DFT results

We ran optB88-vdW//rev-vdW-DF2 on the elementary step Ir(cyclo[CCH2CH2CHCHCH2CH2CH])(ads) → Ir(ads) + cyclo[CCH2CH2CHCHCH2CH2CH](ads) on Ir(211) at an O precoverage of 3.7 nm⁻² (supercell area of 1.09 nm²) (remark: the same calculation in rev-vdW-DF2 missed its lab check on clean surfaces' barriers; no saddle, and the path may rise further) and found that its energy of the proposed path's top above the adsorbed reactant is 2.67 eV and its energy of the proposed path's top above the separately adsorbed products is 1.59 eV. When Mo(C6H6)2(ads) → Mo(C6H6)(ads) + C6H6(ads) on O-covered Mo(321), initial O coverage 10.8 atoms nm⁻² (supercell area of 1.67 nm²) is calculated with optB88-vdW//rev-vdW-DF2 (remark: the same calculation in rev-vdW-DF2 missed its lab check on clean surfaces' barriers; includes a transfer of charge that depends on the cell, and is probably overstated; an adsorbed state may be short-lived; it may split as it lands; the barrier may be far too high, as the top wasn't joined to the reactant; no saddle, as the path falls straight to the products), the energy of the proposed path's top above the adsorbed reactant is 2.29 eV.